| formula | space group | case | functional | remark | result |
|---|---|---|---|---|---|
| tetragonal Li₄Zn₃ | I4/mmm | - | HSE06 | - | mean density of states in a window of roughly ±0.2 eV centred on EF 0.267 states/eV per atom |
| cubic IrZn₇ | Fm3̄m | - | PBEsol | - | min. optical phonon freq. at Γ (imag. as negative) 97.50 1/cm |
| cubic Pt₇Al | Fm3̄m | - | GFN1-xTB (tight binding) | - | modulus of rigidity (Hill average) 13.82 GPa; polycrystalline Young's modulus (Hill) 40.48 GPa; elastic constant C11 221.8 GPa; elastic constant C12 173.0 GPa; elastic constant C44 9.26 GPa; νH 0.464 |
| 2H-YCuO₂ | P6₃/mmc | +1.2% (101̄0) biaxial strain | MVS | - | average electron effective mass 0.74 m₀ |
| monoclinic H₈Co₃P₂O₁₂ | P2₁/c | - | PBEsol+DMFT | - | largest local d moment surviving at long times in the paramagnet 2.896 μ_B; highest instantaneous on-site magnetic moment of the d electrons 2.914 μ_B |
| orthorhombic WAs | Pnma | - | r2SCAN+rVV10 | - | mean density of states in a window of roughly ±0.2 eV centred on EF 0.395 states/eV per atom |
| orthorhombic MoZr₂N | Immm | - | r2SCAN | - | mean density of states in a window of roughly ±0.2 eV centred on EF 0.680 states/eV per atom; average Fermi velocity 3.019 10⁵ m/s |
| monoclinic ordered Ga₀.₆₂₅Al₀.₃₇₅Sb₀.₇₅As₀.₂₅ | Cm | - | r2SCAN | - | mean bond length between the Sb site and its 4 nearest neighbours 2.647 Å |
| orthorhombic arsenic dioxide | Pmna | under 4.5 GPa | vdW-DF-C09 | - | mean density of states in a window of roughly ±0.4 eV centred on EF 0.041 states/eV per atom |
| C6H10F6N2Si | P2/c | at 8 GPa | HSE06+D3 | - | theoretical lowest direct band-gap energy E_dir 4.980 eV; hole effective mass (harmonic mean over directions) 3.057 m₀ |
| trigonal PbCdSnSe₃ | P3m1 | - | r2SCAN | - | average electron effective mass 0.22 m₀ |
| hexagonal lithium metaaluminate | P6₃/mmc | under 4 GPa | M05-2X | - | theoretical lowest direct band-gap energy E_dir 8.775 eV |
| triclinic Ir₂RhSe₈ | P1̄ | - | rSCAN | - | mean density of states in a window of roughly ±0.4 eV centred on EF 0.349 states/eV per atom |
| tetragonal ordered GaTe₀.₅S₀.₅ | P4/mmm | - | r2SCAN | - | formation energy from the elements -0.2 eV atom⁻¹ |
| hexagonal CeSeF | P6₃/mmc | - | PBEsol | doubtful | mean density of states in a window of roughly ±0.2 eV centred on EF 3.732 states/eV per atom |
| Ti4IrNi3 | R-3m | -0.8% biaxial strain in the (0001) plane | r2SCAN | - | out-of-plane strain ε⊥ for the (0001) orientation 0.999 % |